{"compound": "B at the (10-12)[1-210] symmetric tilt grain boundary in hcp Ru", "system": "substituting on the most compressed Ru site, one solute atom per 0.69 nm²", "method": "r2SCAN meta-GGA", "remark": "this method missed its lab check", "solute segregation energy, referenced to an interstitial site in bulk Ru (negative values favour segregation) [eV]": -0.58}
{"compound": "H at the coincidence boundary between Ru (0001) and TiN (001)", "system": "area per solute 1.01 nm², supercell with 16:11 surface cells, rotation angle 4.3°, in-plane strains in TiN of 3.1% and -0.2%", "method": "DFT (PBEsol)", "remark": "not checked against measurements; an idealized interface, with no sites tried inside the TiN", "E_seg at the most stable segregation site, relative to an interstitial site in bulk Ru (negative if bound) [eV]": -0.14}
{"compound": "B at the Ru(0001)/N-terminated WC-type TaN(0001) coincidence interface", "system": "substitutional on Ru (0.4 Å from the interface plane, one solute per 1.01 nm²), 16:13 commensurate cells, misorientation 13.9°, TaN strains 2.2% and 2.2%", "method": "r2SCAN meta-GGA", "remark": "not checked against measurements; an idealized interface, with no sites tried inside the TaN; the solute relaxes over 1 Å off that site", "solute segregation energy, referenced to an interstitial site in bulk Ru (negative values favour segregation) [eV]": -0.76}
{"compound": "H at the coincidence interface of Ru(0001) with two sheets of graphene", "system": "solute density one per 0.82 nm², 13:16 coincidence cell, 13.9° rotation, graphene strained by -1% and -1%", "method": "rev-vdW-DF2", "remark": "not checked against measurements; an idealized interface, with no sites tried inside the graphene", "E_seg at the most stable segregation site, relative to an interstitial site in bulk Ru (negative if bound) [eV]": -0.50}
{"compound": "C at the coincidence interface between Ru(0001) and β-Si3N4(0001)", "system": "area per solute 1.58 nm², supercell with 25:3 surface cells, rotation angle 30°, in-plane strains in Si3N4 of 2.6% and 2.6%", "method": "RPBE", "remark": "not checked against measurements; an idealized interface, with no sites tried inside the Si3N4", "E_seg at the most stable segregation site, relative to an interstitial site in bulk Ru (negative if bound) [eV]": -1.17}